First-principles data

| formula | case | functional | ECN(Ca) | mean bond length around Ca [angstrom] | ECN(Zr) | mean bond length around Zr [angstrom] | ECN(O) | mean bond length around O [angstrom] |
|---|---|---|---|---|---|---|---|---|
| ZrO₂ with the monoclinic P21/c structure, Ca acceptors on 3.12% of the cation sublattice, O-site vacancies (1.56%) providing charge compensation | clamped to the polar phase's (001) plane at +1% biaxial strain, in its own lowest orientation, one quasi-random Zr31CaO63 cell | r2SCAN+rVV10 | 5.9 | 2.284 | 6.7 | 2.146 | 3.4 | 2.149 |